Simulation summary

ordered In0.25Al0.75As (P-43m, No. 215), Li substituting for In, alloy with an ordered atomic arrangement by DD-RSH-CAM → shortest Li–As separation, defect charge 0 2.44 Å, Li displacement from the ideal lattice site, charge state 0 0.05 Å, shortest Li–As separation, defect charge -1 2.43 Å, Li displacement from the ideal lattice site, charge state -1 0.04 Å
luzonite Ga0.75Al0.25As, Li substituting for Al, alloy with an ordered atomic arrangement by r²SCAN (remark: this charge state isn't settled) → shortest Li–As separation, defect charge -1 2.42 Å, Li displacement from the ideal lattice site, charge state -1 0.05 Å